{"compound": "Nb₅CrN₆", "space_group": "C2/m", "method": "r2SCAN meta-GGA", "remark": "not the ground state", "magnetic moment [μB/atom]": 0.25}
{"compound": "VMnAl2", "space_group": "P4/mmm", "system": "+3% biaxial strain in the (001) plane", "method": "DFT-LDA", "magnetic moment [μB/atom]": 0.47}
{"compound": "GdCoPbSi2", "space_group": "Aem2", "system": "at 10 GPa", "method": "DFT (PBEsol)", "magnetic moment [μB/atom]": 1.37}
{"compound": "Co₃Pd₅", "space_group": "P4/mmm", "system": "-3% (001) biaxial strain", "method": "r2SCAN meta-GGA", "magnetic moment [μB/atom]": 0.95}
{"compound": "V6IrCo", "space_group": "I4/mmm", "method": "r2SCAN meta-GGA", "magnetic moment [μB/atom]": 0.20}
{"compound": "CaRh₂O₆", "space_group": "P3̄1m", "system": "in the SrRh₂O₆ lattice", "method": "TM", "magnetic moment [μB/atom]": 0.44}
{"compound": "Lu₂IrCrO₈", "space_group": "Cmmm", "method": "MS-B86bl", "magnetic moment [μB/atom]": 0.25}
{"compound": "Ti₂Cu₃Al", "space_group": "Cmmm", "method": "r2SCAN meta-GGA", "magnetic moment [μB/atom]": 0.30}
{"compound": "Mn3N2", "space_group": "I4/mmm", "system": "+1.5% uniaxial strain along [001]", "method": "DFT (PBEsol)", "remark": "not the ground state", "magnetic moment [μB/atom]": 1.31}
{"compound": "LaFeSe₃", "space_group": "Pnma", "system": "ferromagnetic configuration", "method": "HSE06 hybrid DFT", "magnetic moment [μB/atom]": 0.90}
{"compound": "Co3Ni2AgIn2", "space_group": "R3m", "system": "on the lattice of Pd3Ni2AgIn2", "method": "r2SCAN+rVV10", "magnetic moment [μB/atom]": 0.82}
{"compound": "Fe₂Si (diiron silicide)", "space_group": "P6̄2m", "method": "optB86b-vdW+SOC", "magnetic moment [μB/atom]": 1.30}